formula	symmetry	case	functional	result
Ga4B3P7	R3	-	DD-r²SCANH	calculated smallest direct gap 2.841 eV
C6Br4S4	P2_1/c	-	HSE06+D3(BJ)	calculated smallest direct gap 2.067 eV; hole mass (harmonic mean over directions) 1.182 m_e
Sc3InAlN5	R3m	under 2 GPa pressure	r2SCAN	calculated smallest direct gap 2.044 eV
BaSr2Mg3O6	C2	+4.5% shear, axes [100] and [010]	HSE12s	calculated smallest direct gap 5.044 eV; hole mass (harmonic mean over directions) 2.833 m_e